ordered CdS0.2Te0.8 (Cm) | r²SCAN | lattice parameter a: 7.877 Å | b lattice parameter: 4.548 Å | unit-cell edge length c: 18.75 Å
Rb2PdI6 (I4/m) | GGA-PBEsol (remark: doubtful: it relaxed to a cell whose proportions differ from the given one's by over 8%) | formation energy per atom: -0.99 eV/atom
Sc3ZnO (Pm-3m), neutral V_Sc center, 40 atoms per supercell, pure elements as reference | MACE-MPA-0 (machine-learned potential) | formation enthalpy: 0.99 eV
(100)-oriented Pd5Sn surface (Cmmm), slab thickness = 8.0 Å | rev-vdW-DF2 | density of states within about 0.2 eV of the Fermi energy: 0.840 states/eV per atom
Ti2Sn (P63/mmc), Bi_Ti center (11-fold site), site fraction 1/24 | LDA (remark: doubtful: it includes the strain energy of another functional's geometry) | substitution energy: 2.98 eV
(100)-oriented V7Cr surface (I4/mmm), slab thickness = 6.2 Å | HSE | density of states within about 0.2 eV of the Fermi energy: 0.973 states/eV per atom
Rb2SiS3 (C2/m), Se substituting for S (site 1 of 3), 4.17% Se | HSE | b lattice parameter: 6.944 Å | unit-cell edge length c: 9.755 Å | average distance from the dopant site to its 2 nearest neighbors: 2.341 Å | change in cell volume per atom: 0.574 %
CuCd2InSe4 (Cm) | r²SCAN | lattice parameter a: 15.67 Å | b lattice parameter: 4.219 Å | unit-cell edge length c: 7.290 Å | density: 5.596 g/cm³ | mean NN distance: 2.529 Å | ∠(a, c) of the conventional cell: 117.7 °
(100)-oriented ordered In0.5Ga0.25Al0.25Te surface (C2), slab thickness = 7.0 Å | HSE | ionization energy: 5.55 eV
Au4In3Sb (I4/mmm), neutral V_Au center (next to 5 In and 1 Sb), 32-atom host supercell | GGA-PBEsol (remark: doubtful) | density of states within about 0.4 eV of the Fermi energy: 0.353 states/eV per atom
rhombohedral graphite (C) (R-3m), Li_C center, site fraction 1/64 | SevenNet-l3i5 (machine-learned potential) (remark: doubtful: it includes the strain energy of another functional's geometry) | substitution energy: 5.75 eV
Pb7S5Se2 (P-1), neutral Pb_i center, 28 atoms per supercell, pure elements as reference | GGA-PBEsol | formation enthalpy: 2.69 eV